At the DFT (r2SCAN) level, interstitial C near the SiO2 interfaces with the +c and −c polar faces of 4H-SiC (interface model 3) (0.6 Å into the amorphous SiO2 from interface 2, the C face, (000-1), of 4H-SiC against SiO2, bonded to 1 C + 1 O at charge +2, bonded to 1 C + 1 H + 2 Si at charge -2) (remark: one site in one model; includes a wider rearrangement of the stack; the defect moves or rebonds away from this site; not converged with the cell's size; the same calculation in HSE06 missed its lab check) shows a (+1/0) charge transition level above the VBM of 4H-SiC of 0.58 eV.
At the hybrid DFT (HSE06) level, interstitial carbon near the 4H-SiC(0001)/Al2O3 interface (5.4 Å into the 4H-SiC from interface 2 (4H-SiC C face (000-1) against Al2O3), q=+2 bonding 1 C + 2 Si, q=-2 bonding 4 Si) (remark: one site in one model; the defect moves or rebonds away from this site; its depth differs with its charge; this method missed its lab check) shows a (-1/-2) charge transition level above the VBM of 4H-SiC of 2.65 eV, a -1/-2 charge-transition level with respect to the 4H-SiC CBM, positive below it of 0.49 eV, a -1/-2 trap level above the valence band edge of amorphous Al2O3 of 5.20 eV and a depth of the (-1/-2) defect level below the conduction band edge of amorphous Al2O3 of 0.23 eV.